Compound	Case	Method	Remark	Result
a-SiCN:H with 39 at.% H (modeled as Si36N22C28H54)	one N2 molecule	transition-state theory on r²SCAN+rVV10	not checked against measurements; the glass is a bond-switching model; uncertain by an order of magnitude or more; a real film may be far more permeable; in some cells the top is approximate, as no saddle converged, or a lower path may be missing	5-cell median of log₁₀ permeability at 25 °C in the dilute limit, with permeability in mol·m/(m²·s·Pa) -23.9; 5-cell median of log₁₀ permeability at 200 °C in the dilute limit, with permeability in mol·m/(m²·s·Pa) -20.5; 5-cell median of log₁₀ permeability at 400 °C in the dilute limit, with permeability in mol·m/(m²·s·Pa) -18.7
densified glassy SiO2	one N2 molecule, closest guest–host pair N···O at 2.49 Å, in one cell's bottleneck, bounded by a ring of 8 Si plus 8 O and centred 1.66 Å from the nearest atom of the glass without the guest	transition-state theory on r²SCAN+rVV10	not checked against measurements; the glass is a bond-switching model; uncertain by an order of magnitude or more; a real film may be far more permeable	log₁₀ gas permeability in mol·m/(m²·s·Pa), that cell, dilute limit, 25 °C -45.9; log₁₀ gas permeability in mol·m/(m²·s·Pa), that cell, dilute limit, 200 °C -34.7; log₁₀ gas permeability in mol·m/(m²·s·Pa), that cell, dilute limit, 400 °C -28.9; log₁₀ gas permeability in mol·m/(m²·s·Pa), that cell, dilute limit, 900 °C -23.0
hydrogen-free a-SiOC containing 9 at.% carbon (Si42C10O64 cell)	one Ne atom	transition-state theory on r²SCAN on r²SCAN+rVV10 geometries	not checked against measurements; the glass is a bond-switching model; uncertain by an order of magnitude or more; a real film may be far more permeable; in some cells the top is approximate, as no saddle converged	5-cell median of log₁₀ permeability at 25 °C in the dilute limit, with permeability in mol·m/(m²·s·Pa) -18.2; 5-cell median of log₁₀ permeability at 200 °C in the dilute limit, with permeability in mol·m/(m²·s·Pa) -16.5; 5-cell median of log₁₀ permeability at 400 °C in the dilute limit, with permeability in mol·m/(m²·s·Pa) -15.6; 5-cell median of log₁₀ permeability at 900 °C in the dilute limit, with permeability in mol·m/(m²·s·Pa) -14.7
borophosphosilicate glass with three B and two P to 14 Si (modelled as Si28B6P4O75)	one N2 molecule	transition-state theory on r²SCAN+rVV10	not checked against measurements; the glass is a bond-switching model; uncertain by an order of magnitude or more; a real film may be far more permeable	5-cell median of log₁₀ permeability at 25 °C in the dilute limit, with permeability in mol·m/(m²·s·Pa) -31.4; 5-cell median of log₁₀ permeability at 200 °C in the dilute limit, with permeability in mol·m/(m²·s·Pa) -25.3; 5-cell median of log₁₀ permeability at 400 °C in the dilute limit, with permeability in mol·m/(m²·s·Pa) -22.1; 5-cell median of log₁₀ permeability at 900 °C in the dilute limit, with permeability in mol·m/(m²·s·Pa) -18.8
methylated silica glass (SiCOH) with three Si atoms for every two methyl groups (simulation cell Si27C18O45H54)	one H2O molecule, one amorphous cell, at the diffusion path's bottleneck, nearest atom 2 Å from its center in the gas-free matrix, minimum penetrant–matrix distance H–H 2.08 Å	transition-state theory on r²SCAN+rVV10	not checked against measurements; the glass is a bond-switching model; a lower path may be missing; uncertain by an order of magnitude or more; a real film may be far more permeable	log₁₀ gas permeability in mol·m/(m²·s·Pa), that cell, dilute limit, 200 °C -14.0; log₁₀ gas permeability in mol·m/(m²·s·Pa), that cell, dilute limit, 400 °C -14.0
a-Si:H (10% H, H12Si108 cell)	one HF molecule, bottleneck of one simulation cell, 10-membered Si ring, centred 2.02 Å from the closest atom of the pristine glass, closest contact H···Si 2.22 Å	transition-state theory on r²SCAN+rVV10	not checked against measurements; a learned potential made the glass; bonds of the glass change; for the intact gas, which may also react with the glass; another electronic state may be lower; one of the path's saddles is unconfirmed, so the barrier may be too low; uncertain by an order of magnitude or more; a real film may be far more permeable	log₁₀ gas permeability in mol·m/(m²·s·Pa), that cell, dilute limit, 25 °C -53.7; log₁₀ gas permeability in mol·m/(m²·s·Pa), that cell, dilute limit, 200 °C -39.2; log₁₀ gas permeability in mol·m/(m²·s·Pa), that cell, dilute limit, 400 °C -31.9
Si22C22O33H66 model of organosilicate glass (SiCOH) with a methyl-to-silicon ratio of 1	one CO2 molecule	transition-state theory on r²SCAN+rVV10	not checked against measurements; the glass is a bond-switching model; uncertain by an order of magnitude or more; a real film may be far more permeable; in some cells a lower path may be missing, or one of the path's saddles is unconfirmed, so the barrier may be too low, or the gas only turns or shifts at the saddle	5-cell median of log₁₀ permeability at 25 °C in the dilute limit, with permeability in mol·m/(m²·s·Pa) -15.8; 5-cell median of log₁₀ permeability at 200 °C in the dilute limit, with permeability in mol·m/(m²·s·Pa) -15.4; 5-cell median of log₁₀ permeability at 400 °C in the dilute limit, with permeability in mol·m/(m²·s·Pa) -15.2
Al2O3 in the amorphous state	one H2 molecule, closest guest–host pair H···O at 1.95 Å, in one cell's bottleneck, bounded by a ring of 5 Al plus 5 O and centred 1.83 Å from the nearest atom of the glass without the guest	transition-state theory on r²SCAN+rVV10	not checked against measurements; a learned potential made the glass; uncertain by an order of magnitude or more; a real film may be far more permeable	log₁₀ gas permeability in mol·m/(m²·s·Pa), that cell, dilute limit, 25 °C -48.6; log₁₀ gas permeability in mol·m/(m²·s·Pa), that cell, dilute limit, 200 °C -35.6; log₁₀ gas permeability in mol·m/(m²·s·Pa), that cell, dilute limit, 400 °C -29.1
amorphous SiO2 with one OH group to six Si (modelled as Si36O75H6)	one HF molecule, at one cell's bottleneck, in a ring of 11 Si and 11 O atoms, centred 1.67 Å from the nearest atom of the undisturbed glass, closest contact H to O 1.47 Å	transition-state theory on r²SCAN+rVV10	not checked against measurements; the glass is a bond-switching model; uncertain by an order of magnitude or more; a real film may be far more permeable	log₁₀ gas permeability in mol·m/(m²·s·Pa), that cell, dilute limit, 200 °C -17.2; log₁₀ gas permeability in mol·m/(m²·s·Pa), that cell, dilute limit, 400 °C -16.7
a-SiCN:H with 21 at.% H (modeled as Si46N32C26H28)	one N2 molecule, site: one cell's bottleneck, ring: 11 Si, 5 C, 6 N, center to nearest atom of undisturbed glass: 1.77 Å, shortest contact: N–H 2.08 Å	transition-state theory on r²SCAN+rVV10	not checked against measurements; the glass is a bond-switching model; for the intact gas, which may also react with the glass; the top is approximate, as no saddle converged; uncertain by an order of magnitude or more; a real film may be far more permeable	log₁₀ gas permeability in mol·m/(m²·s·Pa), that cell, dilute limit, 25 °C -26.3; log₁₀ gas permeability in mol·m/(m²·s·Pa), that cell, dilute limit, 200 °C -22.0; log₁₀ gas permeability in mol·m/(m²·s·Pa), that cell, dilute limit, 400 °C -19.8
amorphous Si4O5N2	one He atom	transition-state theory on r²SCAN+rVV10	not checked against measurements; a learned potential made the glass; uncertain by an order of magnitude or more; a real film may be far more permeable	5-cell median of log₁₀ permeability at 25 °C in the dilute limit, with permeability in mol·m/(m²·s·Pa) -19.6; 5-cell median of log₁₀ permeability at 200 °C in the dilute limit, with permeability in mol·m/(m²·s·Pa) -17.1; 5-cell median of log₁₀ permeability at 400 °C in the dilute limit, with permeability in mol·m/(m²·s·Pa) -15.8; 5-cell median of log₁₀ permeability at 900 °C in the dilute limit, with permeability in mol·m/(m²·s·Pa) -14.5
a-SiOCN containing 11 at.% H (Si40O40N18C10H14 cell)	one CO2 molecule, site: one cell's bottleneck, ring: 10 Si, 3 C, 7 O, center to nearest atom of undisturbed glass: 1.48 Å, shortest contact: O–H 2.06 Å	transition-state theory on r²SCAN+rVV10	not checked against measurements; the glass is a bond-switching model; may hold only below about 10^3 Pa; for the intact gas, which may also react with the glass; uncertain by an order of magnitude or more; a real film may be far more permeable	log₁₀ gas permeability in mol·m/(m²·s·Pa), that cell, dilute limit, 25 °C -26.4
HfSiO4 in the amorphous state	one H2O molecule, diffusion bottleneck in a single cell, its center 1.93 Å from the closest atom of the guest-free glass, closest contact d(H–O) = 1.71 Å	transition-state theory on r²SCAN+rVV10	not checked against measurements; a learned potential made the glass; may hold only below about 10^-9 Pa; for the intact gas, which may also react with the glass; the gas only turns or shifts at the saddle; the barrier is only a lower bound for its path; uncertain by an order of magnitude or more; a real film may be far more permeable	log₁₀ gas permeability in mol·m/(m²·s·Pa), that cell, dilute limit, 25 °C -28.4
amorphous organosilicate dielectric (SiCOH) with a CH2 bridge fraction of 0.25 (model composition Si32C16O48H32)	one HF molecule, in the ring of 9 Si, 3 C and 6 O atoms forming one cell's bottleneck, centered 1.52 Å from the closest atom of the undeformed glass, with a closest contact of 2.17 Å between F and H	transition-state theory on r²SCAN+rVV10	not checked against measurements; the glass is a bond-switching model; uncertain by an order of magnitude or more; a real film may be far more permeable	log₁₀ gas permeability in mol·m/(m²·s·Pa), that cell, dilute limit, 200 °C -12.4; log₁₀ gas permeability in mol·m/(m²·s·Pa), that cell, dilute limit, 400 °C -12.6
a-C:H with a hydrogen content of 36 at.% (simulation cell C96H54)	one H2 molecule, bottleneck site of one cell, centred 1.64 Å from the nearest atom of the original gas-free glass, encircled by 23 C ring atoms, nearest contact hydrogen to hydrogen at 1.73 Å	transition-state theory on r²SCAN+rVV10	this method missed its lab check on average over such films; the glass is a bond-switching model; uncertain by an order of magnitude or more; a real film may be far more permeable	log₁₀ gas permeability in mol·m/(m²·s·Pa), that cell, dilute limit, 25 °C -27.3; log₁₀ gas permeability in mol·m/(m²·s·Pa), that cell, dilute limit, 200 °C -22.2; log₁₀ gas permeability in mol·m/(m²·s·Pa), that cell, dilute limit, 400 °C -19.5
amorphous carbon-doped silicon oxide (SiCOH) with a methyl/Si molar ratio of one third (represented by Si30C10O55H30)	one triplet O2 molecule, diffusion bottleneck in a single cell, its center 1.66 Å from the closest atom of the guest-free glass, closest contact d(O–H) = 2.32 Å	transition-state theory on r²SCAN+rVV10	not checked against measurements; the glass is a bond-switching model; the search can miss sites where the gas takes an electron or reacts; what the saddle joins is unconfirmed; the top is approximate, as no saddle converged; uncertain by an order of magnitude or more; a real film may be far more permeable	log₁₀ gas permeability in mol·m/(m²·s·Pa), that cell, dilute limit, 25 °C -19.6; log₁₀ gas permeability in mol·m/(m²·s·Pa), that cell, dilute limit, 200 °C -17.7; log₁₀ gas permeability in mol·m/(m²·s·Pa), that cell, dilute limit, 400 °C -16.7
threefold-coordinated (sp²) amorphous BN	one NH3 molecule, closest guest–host pair H···N at 1.96 Å, in one cell's bottleneck, bounded by a ring of 9 B plus 9 N and centred 2.48 Å from the nearest atom of the glass without the guest	transition-state theory on r²SCAN+rVV10	not checked against measurements; the glass is a bond-switching model; may hold only below about 10^-11 Pa; for the intact gas, which may also react with the glass; the barrier is only a lower bound for its path; one of the path's saddles is unconfirmed, so the barrier may be too low; a lower path may be missing; uncertain by an order of magnitude or more; a real film may be far more permeable	log₁₀ gas permeability in mol·m/(m²·s·Pa), that cell, dilute limit, 25 °C -24.8
Si2N2O in the amorphous state	one H2O molecule, diffusion bottleneck in a single cell, its center 1.94 Å from the closest atom of the guest-free glass, closest contact d(H–O) = 1.62 Å	transition-state theory on r²SCAN+rVV10	not checked against measurements; a learned potential made the glass; for the intact gas, which may also react with the glass; the gas reacts beyond the saddle; uncertain by an order of magnitude or more; a real film may be far more permeable	log₁₀ gas permeability in mol·m/(m²·s·Pa), that cell, dilute limit, 200 °C -41.8; log₁₀ gas permeability in mol·m/(m²·s·Pa), that cell, dilute limit, 400 °C -34.3; log₁₀ gas permeability in mol·m/(m²·s·Pa), that cell, dilute limit, 900 °C -26.6
amorphous SiN:H containing 20 at.% hydrogen (modeled as Si44N62H26)	one CH4 molecule, closest guest–host pair H···N at 1.86 Å, in one cell's bottleneck, bounded by a ring of 6 Si plus 6 N and centred 0.89 Å from the nearest atom of the glass without the guest	transition-state theory on r²SCAN+rVV10	not checked against measurements; the glass is a bond-switching model; uncertain by an order of magnitude or more; a real film may be far more permeable	log₁₀ gas permeability in mol·m/(m²·s·Pa), that cell, dilute limit, 25 °C -94.1; log₁₀ gas permeability in mol·m/(m²·s·Pa), that cell, dilute limit, 200 °C -65.1; log₁₀ gas permeability in mol·m/(m²·s·Pa), that cell, dilute limit, 400 °C -50.3
ZrO2 in the amorphous state	one Ne atom, closest guest–host pair Ne···O at 2.11 Å, in one cell's bottleneck, bounded by a ring of 4 Zr plus 4 O and centred 1.53 Å from the nearest atom of the glass without the guest	transition-state theory on r²SCAN+rVV10	not checked against measurements; a learned potential made the glass; uncertain by an order of magnitude or more; a real film may be far more permeable	log₁₀ gas permeability in mol·m/(m²·s·Pa), that cell, dilute limit, 25 °C -64.7; log₁₀ gas permeability in mol·m/(m²·s·Pa), that cell, dilute limit, 200 °C -45.9; log₁₀ gas permeability in mol·m/(m²·s·Pa), that cell, dilute limit, 400 °C -36.4
amorphous fluorinated silicon oxide (SiOF) with 7 at.% fluorine (simulation cell Si36F8O68)	one H2O molecule, closest guest–host pair H···O at 2.17 Å, in one cell's bottleneck, bounded by a ring of 7 Si plus 7 O and centred 2.08 Å from the nearest atom of the glass without the guest	transition-state theory on r²SCAN+rVV10	not checked against measurements; the glass is a bond-switching model; may hold only below about 10^4 Pa; one of the path's saddles is unconfirmed, so the barrier may be too low; uncertain by an order of magnitude or more; a real film may be far more permeable	log₁₀ gas permeability in mol·m/(m²·s·Pa), that cell, dilute limit, 25 °C -16.5
a-SiBCN containing 8 at.% H (Si28B24N54C8H10 cell)	one N2 molecule	transition-state theory on rev-vdW-DF2 on r²SCAN+rVV10 geometries	not checked against measurements; the glass is a bond-switching model; for the intact gas, which may also react with the glass; uncertain by an order of magnitude or more; a real film may be far more permeable; in some cells what the saddle joins is unconfirmed, or the top is approximate, as no saddle converged, or counted from a lower form of the glass	5-cell median of log₁₀ permeability at 25 °C in the dilute limit, with permeability in mol·m/(m²·s·Pa) -39.9; 5-cell median of log₁₀ permeability at 200 °C in the dilute limit, with permeability in mol·m/(m²·s·Pa) -30.8; 5-cell median of log₁₀ permeability at 400 °C in the dilute limit, with permeability in mol·m/(m²·s·Pa) -26.2
HfO2 in the amorphous state	one Ne atom	transition-state theory on r²SCAN on r²SCAN+rVV10 geometries	not checked against measurements; a learned potential made the glass; uncertain by an order of magnitude or more; a real film may be far more permeable; in some cells the gas only turns or shifts at the saddle, or a lower path may be missing	5-cell median of log₁₀ permeability at 25 °C in the dilute limit, with permeability in mol·m/(m²·s·Pa) -66.3; 5-cell median of log₁₀ permeability at 200 °C in the dilute limit, with permeability in mol·m/(m²·s·Pa) -47.0; 5-cell median of log₁₀ permeability at 400 °C in the dilute limit, with permeability in mol·m/(m²·s·Pa) -37.1
a-SiC:H with 42 at.% H (modeled as Si40C44H60)	one Kr atom, diffusion bottleneck in a single cell, its center 1.01 Å from the closest atom of the guest-free glass, closest contact d(Kr–H) = 2.29 Å	transition-state theory on r²SCAN+rVV10	not checked against measurements; the glass is a bond-switching model; uncertain by an order of magnitude or more; a real film may be far more permeable	log₁₀ gas permeability in mol·m/(m²·s·Pa), that cell, dilute limit, 25 °C -68.9; log₁₀ gas permeability in mol·m/(m²·s·Pa), that cell, dilute limit, 200 °C -48.8; log₁₀ gas permeability in mol·m/(m²·s·Pa), that cell, dilute limit, 400 °C -38.6